clean, distorted cubic TaN(100) surface, surface Ta atom (bonded to 5 N, and to N of the adsorbate; 0.6 Å below the adsorbate-free surface's top heavy atom) beside reacted N2O (split into N2 (on Ta) and O (on Ta)), adsorption density 0.65 nm⁻² / r2SCAN ΔSCF on r2SCAN+rVV10 geometries (remark: its lab check passed, but had no case like this; the thin slab distorts; the surface is metastable, as it has a lower form; the slab is probably too thin, so it may be 0.4 eV off; other products may be lower) / XPS chemical shift of Ta 4f7/2 from the substrate component -0.21 eV / Ta 4f7/2 BE shift from the substrate line (initial-state part only) -0.33 eV / screening component of the substrate-referenced tantalum 4f7/2 binding-energy shift 0.12 eV